Simulation summary

LiHg₂BSe₄ [I-4] by SG4 (remark: doubtful) -> mean electronic relative permittivity 9.777, long-wavelength refractive index (mean over directions) 3.127
Li₂Au₂SnPbO₄ [C2] by PBEsol (remark: doubtful) -> mean electronic relative permittivity 8.020, long-wavelength refractive index (mean over directions) 2.832
YAlPAs [P3m1] by r2SCAN -> mean electronic relative permittivity 8.030, long-wavelength refractive index (mean over directions) 2.834
CdAlAsSe [R3m] by PBEsol (remark: doubtful) -> mean electronic relative permittivity 8.755, long-wavelength refractive index (mean over directions) 2.959
In₃GaTeS₃ [Pm], +0.5% (001) biaxial strain by PBEsol (remark: doubtful) -> mean electronic relative permittivity 12.66, long-wavelength refractive index (mean over directions) 3.558
ZnSiPSb [Cc], (001) plane strained biaxially by +1.5%, remaining dimensions unchanged by r2SCAN (remark: doubtful) -> mean electronic relative permittivity 12.40, long-wavelength refractive index (mean over directions) 3.521
Lu₂O₂Te [P-3m1], keeping the Lu₂O₂Se lattice by PBEsol (remark: doubtful) -> mean electronic relative permittivity 7.174, long-wavelength refractive index (mean over directions) 2.678
Ca2AlGaSb2O10 [C2] by r2SCAN+D3(BJ) -> mean electronic relative permittivity 3.362, long-wavelength refractive index (mean over directions) 1.833